{"compound": "isolated system of one neutral carbon atom and one neutral vanadium atom", "system": "energies in the center-of-mass system, classical scattering by the repulsive branch of the lowest state identified", "method": "scalar-relativistic ωB97M-V", "remark": "not checked against measurements", "momentum-transfer cross section (at 100 eV) [Å²]": 1.85, "momentum-transfer cross section (at 300 eV) [Å²]": 1.08, "momentum-transfer cross section (at 1000 eV) [Å²]": 0.479, "momentum-transfer cross section (at 3000 eV) [Å²]": 0.191}
{"compound": "amorphous form of InGaZnO4", "system": "O atom (bonded to 1 In and 2 Ga; 3.88 Å from the defect) at interstitial H (charge +1; as a hydroxyl; nearest metals Ga at 2.5 Å, In at 2.7 Å, In at 2.8 Å, Ga at 3.1 Å and In at 3.1 Å)", "method": "HSE06 on r2SCAN geometries", "remark": "such values missed their lab check; a learned potential made the glass", "quadrupole coupling C_Q of ¹⁷O [MHz]": 5.13}